DFT results

AlCl3 adsorbed on GaN(0001), with H on three in four of the top Ga atoms, 0.95 intact molecules per nm² by RPBE-D3//r²SCAN+rVV10 (remark: not checked against measurements; partly dissociated, with a bond stretched by over 18%; the slab has an unscreened polarization field; a bond of the surface opens) → E(adsorbate/surface) − E(surface) − ½E(Al₂Cl₆) -1.40 eV
AlMe2Cl adsorbed on fluorinated MgO(111), with 13.1 bridging F per nm², 1.09 intact molecules per nm² by HSE06-D3//r²SCAN+rVV10 (remark: not checked against measurements) → adsorption energy relative to ½ [AlMe2Cl]2 0.03 eV
AlMe2Cl adsorbed on Si(110), with one H on each top Si atom, coverage 0.80 per nm², intact by HSE06-D3//r²SCAN+rVV10 (remark: not checked against measurements) → adsorption energy relative to ½ [AlMe2Cl]2 0.09 eV
BH₃/Ir(111), clean surface, 0.98 intact molecules per nm² by r²SCAN+rVV10 (remark: this method missed its lab check; at best metastable, as a reacted form is lower in r2SCAN+rVV10) → E(adsorbate/surface) − E(surface) − ½E(B₂H₆) -1.88 eV